First-principles data

crystal & space group & case & method & lowest two-atom swap energy from a machine-learned potential (MLIP-relaxed cells, no DFT relaxation) [eV] & lowest alternative site-ordering energy with the crystal as zero, by MLIP on cells optimised with the MLIP and not DFT (smallest cells, or any cell when clearly below zero) [meV/atom] \\
\hline
monoclinic Cu₂CdGeTeS₃ & #8 & pair: S Te & a learned potential & -0.02 & -5 \\